{"formula": "La2 Te1 Ti1", "sg": "No. 166", "case": "at the lattice parameters of La₂IrTe", "xc": "v2-sregTM", "net magnetic moment [μB per atom]": 0.5}
{"formula": "Cu3Au-type Mn₃Ge", "xc": "DFT-PBEsol", "net magnetic moment [μB per atom]": 1.2, "experiment": "Mn3Ge (D0_22, I4/mmm): saturation moment per atom 0.23 μB (298 K, composition Mn3.4Ge)"}
{"formula": "Mn3 Mo1", "sg": "No. 71", "xc": "OFR2", "net magnetic moment [μB per atom]": 0.9}
{"formula": "KCoO2", "sg": "P4/nmm", "case": "-1% biaxial strain in the (001) plane", "xc": "DFT-PBEsol", "remark": "not the ground state", "net magnetic moment [μB per atom]": 1.0}
{"formula": "Fe3IrN", "sg": "Pm-3m", "xc": "rev-vdW-DF2", "net magnetic moment [μB per atom]": 1.5}
{"formula": "Re2 S5 Te1 W1", "sg": "No. 156", "xc": "r2SCAN+D3(BJ)+SOC", "remark": "doubtful", "net magnetic moment [μB per atom]": 0.1}
{"formula": "MnC2N2SeS", "sg": "Cm", "xc": "r2SCAN+rVV10", "remark": "not the ground state", "net magnetic moment [μB per atom]": 0.7}
{"formula": "Co2IrSi3", "sg": "P4/mmm", "case": "on the lattice of Ru2IrSi3", "xc": "LAK", "net magnetic moment [μB per atom]": 0.5}
{"formula": "Ca1 Ni1 O2", "sg": "No. 63", "xc": "DFT-HSE06", "net magnetic moment [μB per atom]": 0.0}
{"formula": "Au1 Cu1 Ge1 Mn1 Se4", "sg": "No. 82", "xc": "SCAN", "net magnetic moment [μB per atom]": 0.6}
{"formula": "Cl6 Cr1 W1", "sg": "No. 148", "xc": "DFT-r2SCAN", "remark": "not the ground state; doubtful: the run may have ended in a false, metastable or unconverged electronic or spin state", "net magnetic moment [μB per atom]": 0.5}
{"formula": "C1 Cr1 N2 Nb2", "sg": "No. 71", "case": "under biaxial strain of +1.5% in the (010) plane", "xc": "DFT-HSE06", "net magnetic moment [μB per atom]": 0.0}
{"formula": "Li2 Mn1 Se4 Sn1", "sg": "No. 82", "case": "under biaxial strain of +1.5% in the (001) plane", "xc": "DFT-r2SCAN", "net magnetic moment [μB per atom]": 0.0}
{"formula": "Ca3 Cu2 Fe1 O6", "sg": "No. 12", "xc": "PBEsol+SOC", "net magnetic moment [μB per atom]": 0.3}
{"formula": "Co1 Fe2 Ni2 Pt1", "sg": "No. 99", "case": "under biaxial strain of -1.6% in the (110) plane", "xc": "r2SCAN+rVV10", "net magnetic moment [μB per atom]": 1.6}
{"formula": "Al1 Co2 Mn1", "sg": "No. 123", "xc": "LAK", "net magnetic moment [μB per atom]": 1.0, "experiment": "Al1 Co2 Mn1 (Fm-3m): saturation moment per atom 1 μB"}